| Crystal | Symmetry | Case | Theory | Remark | Result |
|---|---|---|---|---|---|
| the gas-phase dissociative electron attachment e⁻ + AlCl2(iPr-amd) → AlCl(iPr-amd)⁻ + Cl | - | iPr-amd: N,N'-diisopropylacetamidinato | ωB97M-V//ωB97X-D3(BJ) | not checked against measurements | Eth (thermochemical, 0 K) 4.45 eV |
| aqueous [Sn(C6H6O7)(OH)2(H2O)2] + 2 e⁻ ⇌ [Sn(C6H4O7)(H2O)]²⁻ + 3 H2O | - | ligand, in any protonation state: citrate | ωB97M-V/SMD//B3LYP-D4 with 12 explicit outer waters | the method's mean absolute error on like measurements is 0.19 V | standard reduction potential vs. SHE -0.01 V |
| interstitial oxygen near the 4H-SiC(11-20)/SiO2 interface | - | 7.4 Å deep in the 4H-SiC at interface 2, 0 charge state bonded to 1 C + 1 Si, -2 charge state bonded to 4 Si | HISS | one site in one model; shallow levels aren't counted | q(EF = E_VBM), 4H-SiC 0.00 e; defect charge state with the Fermi level at the conduction band edge of 4H-SiC -2 e |
| single Co adatom at a type-A step edge (square microfacet) of Mg(0001) | - | - | transition-state theory on r2SCAN+rVV10 | this method missed its lab check on barriers; the adatom is metastable, as it's lower once it enters or rearranges the surface; only a scale, as the barrier is under 3 kT | k_terrace per path for hopping (T = 100 °C) 1.2e+11 s⁻¹; k_terrace per path for hopping (T = 250 °C) 2.6e+11 s⁻¹; k_terrace per path for hopping (T = 400 °C) 4e+11 s⁻¹ |
| hydroxylated (0001) surface of α-Al2O3, with terminal and bridging OH at 5.1 and 5.1 nm⁻² respectively | - | etch step *Al + *OH + HI(g) → *Al-I + H2O(g) (HI turning OH into H2O), cell area 1.37 nm² | HSE06-D3(BJ)//r2SCAN+rVV10 | not checked against measurements; a higher saddle may lie on the way; the saddle covers only a later part of the step; the saddle covers only part of the step; the saddle may be that of another motion | reverse barrier from the adsorbed products 0.26 eV |
| polar orthorhombic hafnium oxide | #29 | defect pair of a substitutional magnesium impurity at the hafnium site and a substitutional carbon impurity at the oxygen site (Mg_{Hf}–C_{O}), charge +1, spin 1/2, on the O site with 3 Hf at a mean 2.10 Å, about C1 symmetry, nucleus: Mg with 6 O at 1.96 to 2.34 Å and 1 C at 2.22 Å, part of the defect, 2.22 Å from the atom with the most spin | PBEsol on HSE06 geometries | the electron may be partly the host's own; the sign means little, as η is near 1 | ²⁵Mg nuclear quadrupole coupling constant -8.05 MHz |
| tetragonal P42/nmc HfO2 in which N replaces 3.12% and H replaces 3.12% of the anions | - | Hf32O60N2H2 cell at its equilibrium lattice parameters | r2SCAN+rVV10 | - | ECN of N 3.8; mean bond length around N 2.119 Å |
| gaseous TiHCl | - | name: chlorohydridotitanium | G0W0@ωB97X-D3(BJ)//ωB97X-D3(BJ) | not checked against measurements | vertical ionization energy from occupied level 1 (counted from the HOMO, degenerate levels as one) 8.1 eV; vertical ionization energy from occupied level 2 (counted from the HOMO, degenerate levels as one) 9.2 eV; vertical ionization energy from occupied level 3 (counted from the HOMO, degenerate levels as one) 10.3 eV; vertical ionization energy from occupied level 4 (counted from the HOMO, degenerate levels as one) 10.4 eV; vertical ionization energy from occupied level 5 (counted from the HOMO, degenerate levels as one) 11.6 eV; vertical ionization energy from occupied level 6 (counted from the HOMO, degenerate levels as one) 12.5 eV |
| bare Ge(100), with buckled dimers (p(2×2)) | - | Ru atom (bonded to 9 C, and to Ge of the surface) of intact adsorbed RuCp2, coverage 0.78 per nm² | HSE06 ΔSCF on r2SCAN+rVV10 geometries | its lab check passed, but had no case like this; partly dissociated, with a bond stretched by over 18%; its calibration, in a metal, may not carry over; less sure for a transition metal in a compound | EB(Ru 3d5/2) (adsorbate-free surface E_vac = 0, calibrated to one experimental line) 285.37 eV |
| SiH3CH3* → SiH2CH3* + H* on NiSi2(111), Si-terminated, 5.2 CH2CHCH2 nm⁻² precoverage | - | supercell area of 1.15 nm² | optB88-vdW//rev-vdW-DF2 | the same calculation in rev-vdW-DF2 missed its lab check on clean surfaces' barriers; the surface itself rearranges; the layer has a lower arrangement that the search missed; the search may have missed a lower arrangement of the layer | activation barrier relative to the adsorbed reactant 1.59 eV; activation energy of the reverse reaction from the separately adsorbed products 1.89 eV |
| a-InGaZnO (In:Ga:Zn = 4:1:1) | - | O atom (bonded to 2 In and 1 Zn; 3.46 Å from the defect) at interstitial H (charge +1; as a hydroxyl; nearest metals Ga at 2.7 Å, In at 2.7 Å, In at 2.8 Å, In at 2.9 Å and In at 3.0 Å) | LAK on r2SCAN geometries | such values missed their lab check; a learned potential made the glass; includes a lasting rearrangement of the glass | NQCC C_Q for ¹⁷O 2.92 MHz |
| titanium disilicide | #63 | yttrium diffusing by the vacancy mechanism, Ti-site substitution plus Ti vacancy, a < c < b cell convention | DFT-r2SCAN | not checked against measurements | vacancy–solute binding energy, positive for attraction 0.10 eV |
| MgZnSe2 | P-4m2 | Bi on Mg's site, an ordered alloy | DFT-HSE06 | spin-orbit coupling matters here, and is left out; a lower state may be missing; the host's gap may be too narrow | trap level Et − Ev (0/+1) 2.32 eV; trap depth Ec − Et (0/+1) 0.62 eV |
| α-cristobalite SiO2 (101) with silanol number αOH = 4.9 nm⁻² (single silanols) | - | surface O atom (bonded to Si, and to Si of the adsorbate; 0.3 Å below the adsorbate-free surface's top heavy atom) beside the adsorbed product of the step O-SiH3* + H2O2 → O-SiH2(OOH)* + H2 (earlier: SiH3(NiPr2) binds at O-H and loses NiPr2 as HNiPr2), θ = 0.61 nm⁻² | PBEsol ΔSCF on r2SCAN+rVV10 geometries | its lab check passed, but had no case like this; the product may have lower forms | EB(O 1s) (adsorbate-free surface E_vac = 0, calibrated to one experimental line) 538.03 eV; ΔBE(O 1s) vs. the substrate peak 0.08 eV |
| unsupported (101) slab of rutile SnO2 (space group P42/mnm) containing 3 cation layers | - | zero adsorbate coverage | r2SCAN+rVV10 | not checked against measurements | surface energy per unit area (mean of both faces) 1.9 J m-2; excess energy over the rutile-type (P42/mnm) bulk crystal 1096.1 meV per cation; magnitude of the vacuum-level offset between the two faces 0.00 eV |
| monoclinic zirconia | - | substitutional platinum impurity at the zirconium site (Pt_{Zr}), charge +1, spin 1/2, about C1 symmetry, nucleus: Zr with 7 O at 2.03 to 2.38 Å, 2.38 Å from the atom with the most spin | r2SCAN on HSE06 geometries | - | ∫(ρ↑ − ρ↓) dV over the atom's Voronoi cell -0.006 electrons |
| ruthenium | #194 | fully relaxed (11-22)[-1-123] shear deformation | DFT-r2SCAN | - | strain perpendicular to the slip plane at a shear strain of 1.4% 0.0 %; strain perpendicular to the slip plane at a shear strain of 3.5% 0.1 %; strain perpendicular to the slip plane at a shear strain of 7% 0.6 % |
| a shorted capacitor of polar (Pca21) Hf0.5Zr0.5O2 (001) on Ti-ended TiN(111) and under Ir(111) | - | 8 cation planes thick, ordered alloy, rock-salt TiN and fcc Ir strained to fit the film, abrupt single-domain model, polarization counted from cubic fluorite, at the bottom electrode | r2SCAN+rVV10 | this method missed its lab check; the top electrode is strained by up to 6.9%; includes any change in the interface's bonding | change in electron barrier height on polarisation reversal (pointing away from the electrode minus towards it) 0.68 eV; effective electrode screening length (λ_eff) 0.057 Å |
| a-InGaZnO (In:Ga:Zn = 5:1:6) | - | O atom (bonded to 3 In; to 4 In without the defect; 2.75 Å from the defect) at an O vacancy with one H 2.7 Å away (charge -1; as H on metal; the missing O was bonded to 1 In, 1 Ga and 1 Zn; the metals nearest to the vacant site are Ga at 1.6 Å, Zn at 1.7 Å, In at 2.3 Å, Zn at 3.2 Å and Zn at 3.7 Å) | DFT-r2SCAN | not checked against measurements; a learned potential made the glass; it may ionize in a larger cell; metals trap two of the electrons, and in HSE06 such forms are almost never as stable as charge +1; without the cell's charged background, about 0.2 eV higher per unit of positive charge; with the core hole its sign may differ | initial-state chemical shift of the O 1s binding energy from its mean in the defect-free film -0.25 eV; change in the atom's initial-state O 1s binding energy on introducing the defect -0.24 eV |
| reaction Ir(MeCp)(cod)* + H* → Ir(cod)* + MeCpH* on Ir(100) | - | MeCpH: 1-methylcyclopentadiene, cod: 1,5-cyclooctadiene | rev-vdW-DF2 | this method missed its lab check; the path may rise further; only an estimate, as no saddle converged | transition-state energy relative to the separately adsorbed reactants 0.08 eV |
| fluorinated wurtzite ZnO(10-10) with 11.9 F per nm² | - | surface O atom (bonded to 3 Zn; 2.7 Å below the adsorbate-free surface's top heavy atom) beside intact adsorbed pyridine, θ = 0.75 nm⁻² | r2SCAN ΔSCF on r2SCAN+rVV10 geometries | its lab check passed, but had no case like this; the surface is metastable, as it has a lower form; a bond of the surface opens | EB(O 1s) (adsorbate-free surface E_vac = 0, calibrated to one experimental line) 536.55 eV; ΔBE(O 1s) vs. the substrate peak -0.63 eV; O 1s initial-state shift vs. the substrate line -0.87 eV; final-state component of the O 1s CLS (referenced to the substrate line) 0.24 eV |
| silicon | - | defect pair of substitutional selenium and substitutional platinum (Se_{Si}–Pt_{Si}), M_tot = 1 μ_B at q = +1, M_tot = 2 μ_B at q = 0 | DFT-HSE06 | the spin is unsure; such barriers missed their lab check, and real ones can be far lower | non-radiative electron-capture barrier by Marcus theory, starting from charge state +1 0.18 eV; ΔEb for h⁺ capture (Marcus), initial charge state 0 0.67 eV |
| adsorbed SiH3Cl on the silicon-terminated (111) surface of CoSi2 already bearing 1.8 PF3 per square nanometer | - | supercell area of 1.12 nm² | rev-vdW-DF2 | - | d(Si–H) in the adsorbate 1.49 Å; d(Si–Cl) in the adsorbate 2.08 Å |
| bromellite (beryllium oxide) | - | substitutional boron impurity at the beryllium site (B_{Be}), total magnetic moment 0 μB for q = -3 and 1 μB for q = -4, metastable configuration at q = -3 | HISS | the same atoms are lower as another defect; an unsure charge correction; such values missed their lab check | Franck–Condon relaxation energy in charge state -3 after a vertical transition from charge state -4 1.70 eV; Huang–Rhys factor S for relaxation in charge state -3 from the geometry of charge state -4 23; effective vibrational energy ħΩ of the charge -3 state along the -3/-4 configuration coordinate 67 meV; Franck–Condon relaxation energy in charge state -4 after a vertical transition from charge state -3 1.97 eV; Huang–Rhys factor S for relaxation in charge state -4 from the geometry of charge state -3 26; effective vibrational energy ħΩ of the charge -4 state along the -3/-4 configuration coordinate 70 meV |